Calculated properties

We ran revPBE on tetragonal SiC3 in P-4m2, tetragonal (remark: doubtful: the cell and its end members may not have kept one structure) and found that its mixing energy relative to Si and C in the Fd-3m structure is 401.1 meV per atom.